{"formula": "w-AlN with 25% of the cation sites occupied by Mg and 25% by Zr (dopants in every other c-plane only)", "case": "Al24Mg12Zr12N48 cell at its equilibrium lattice parameters", "xc": "r2SCAN+rVV10", "average effective coordination number of N": 3.8, "average bond length of N [Å]": 1.982}